Simulation summary

1. gas-phase ligand exchange Nb((CH3)3CN)(N(CH3)2)3 + Zn(C2H5)2 → Nb((CH3)3CN)(N(CH3)2)2(C2H5) + Zn(N(CH3)2)(C2H5): PBE0-D3(BJ)//ωB97X-D3(BJ) (remark: not checked against measurements) ΔHr(T = 298 K) 61.2 kJ/mol
2. gas-phase abstraction MoO2(acac)2 + CH3 → MoO2(CH3C(O)CHC(CH2)O)(acac) + CH4, acac: acetylacetonate: r²SCAN-D4//ωB97X-D3(BJ) (remark: the same calculation in ωB97M-V missed its lab check on transition metals' reaction enthalpies) ΔHr(T = 298 K) -52.2 kJ/mol
3. gas-phase conversion of RuOF4 to RuO(HCOO)F3 via protonolysis by HCOOH with release of HF: CCSD(T)//ωB97X-D3(BJ) (remark: the same calculation in ωB97M-V missed its lab check on transition metals' reaction enthalpies) ΔHr(T = 298 K) -37.5 kJ/mol
4. gas-phase reaction between WOF4 and HBr yielding the addition product W(OH)BrF4: CCSD(T)//ωB97X-D3(BJ) (remark: not checked against measurements) ΔHr(T = 298 K) 23.3 kJ/mol
5. the gas-phase silylation WOF4 + Si2Cl6 → WO(SiCl3)F3 + SiCl3F: PBE0-D3(BJ)//ωB97X-D3(BJ) (remark: not checked against measurements) ΔHr(T = 298 K) -3.6 kJ/mol
6. the gas-phase abstraction Al(C2H5)3 + H → Al(CH3CH)(C2H5)2 + H2: ωB97M-V//ωB97X-D3(BJ) ΔHr(T = 298 K) -45.3 kJ/mol, Gibbs free energy of reaction at 100 °C and 1 bar -55.2 kJ/mol, Gibbs free energy of reaction at 200 °C and 1 bar -58.1 kJ/mol, Gibbs free energy of reaction at 300 °C and 1 bar -61.1 kJ/mol, Gibbs free energy of reaction at 400 °C and 1 bar -64.2 kJ/mol
7. gas-phase protolysis Ti(CH3)2Cp2 + HI → Ti(CH3)2CpI + CpH: ωB97M-V//ωB97X-D3(BJ) (remark: this method missed its lab check on transition metals' reaction enthalpies) ΔHr(T = 298 K) -8.8 kJ/mol, Gibbs free energy of reaction at 100 °C and 1 bar -30.8 kJ/mol, Gibbs free energy of reaction at 200 °C and 1 bar -36.4 kJ/mol, Gibbs free energy of reaction at 300 °C and 1 bar -41.9 kJ/mol, Gibbs free energy of reaction at 400 °C and 1 bar -47.3 kJ/mol